Calculated properties

According to DFT-r2SCAN, GaInS₂ (space group #160) has an elastic Debye temperature of 199.6 K.
According to DFT-HSE06, Pd₂InF₈ (space group #12) has an elastic Debye temperature of 274.9 K.
According to DFT-PBEsol, Na₂InGaSe₄ (space group #82) has an elastic Debye temperature of 153.1 K.
At the DFT-PBEsol level, Hg₃S₂Se (space group #71) shows an elastic Debye temperature of 183.7 K.
According to DFT-HSE06, Na₃AuI₂ (space group #139) has an elastic Debye temperature of 144.2 K.
According to DFT-PBEsol, MgBeGe₂As₄ (space group #82) has an elastic Debye temperature of 327.7 K.
At the DFT (LDA) level, In₄P₃Sb (space group #25) shows an elastic Debye temperature of 265.0 K.
At the DFT-HSE06 level, Rb₂ThPbSeS₃ (space group #6) shows an elastic Debye temperature of 210.1 K.
According to DFT-PBEsol, Rb₄AuCl₃ (space group #65) has an elastic Debye temperature of 142.2 K.
According to DFT-PBEsol, Ti₂GaN (space group #166) has an elastic Debye temperature of 592.9 K.
According to DFT-PBEsol, FeB-type HfSi (space group #62) has an elastic Debye temperature of 405.4 K.
According to DFT-PBEsol, Rb₂CdFCl₃ (space group #71) has an elastic Debye temperature of 187.9 K.